First-principles data

Q: What does HSE give for the (110) surface of ScAg4 (I4/m) (9.2 Å film) (remark: doubtful: it includes the strain energy of another functional's geometry)?
A: The surface energy is 1.20 J/m^2.

Task: estimate the r²SCAN result for the point defect Ta_Bi (q = 0) in Ba2BiTaO6 (R-3) (40 atoms per supercell).
Answer: mean radial shift ⟨Δr⟩ of the defect's first neighbours (negative if inward) -0.185 Å and largest host-atom relaxation distance 0.316 Å

Q: What does GGA-PBEsol give for Pb4SnSe4Te (Cm) (remark: doubtful: it relaxed to a cell whose proportions differ from the given one's by over 8%)?
A: The E_form is -0.49 eV atom⁻¹.

Q: What does HSE give for Sc5ZrIn4 (P4/mmm) (remark: doubtful: it includes the strain energy of another functional's geometry)?
A: The E_form is -0.42 eV atom⁻¹.

Task: estimate the r²SCAN result for the point defect Ga_Fe in iron monosilicide (Pm-3m) (1 out of 16).
Answer: density of states within about 0.4 eV of the Fermi energy 0.655 states/eV per atom

Q: What does GGA-PBEsol give for BaNi2Zn3 (Cmcm)?
A: The mean atomic volume is 17.3 Å3/atom.

Task: estimate the GGA-PBEsol result for the point defect V_Hf (q = 0) (14-fold site) in Hf4FeZn3 (P4/mmm) (32-atom cell, μ_i = μ_i(pure element)).
Answer: defect formation energy 2.39 eV

Task: estimate the r²SCAN result for the (10-10) surface of AgIn (P6/mmm) (13.1 Å film).
Answer: surface energy 0.55 J/m^2

Q: What does r²SCAN give for W4SiSe7 (P-6m2) (short dopant–dopant distance)?
A: The theoretical HOMO-LUMO energy gap ΔE_HL is 0.068 eV.

Q: What does HSE give for the point defect Mg_i (q = 0) in SrMg4La (F-43m) (24 atoms per supercell)?
A: The density of states within about 0.4 eV of the Fermi energy is 0.621 states/eV per atom.

Q: What does GGA-PBEsol give for InMnVF6 (P312)?
A: The mean atomic volume is 16.4 Å3/atom.

Task: estimate the GGA-PBEsol result for Ge substituting for P (site 2 of 2) in Al7P4As3 (R3) (1 in 12).
Answer: substitution energy E_sub 2.28 eV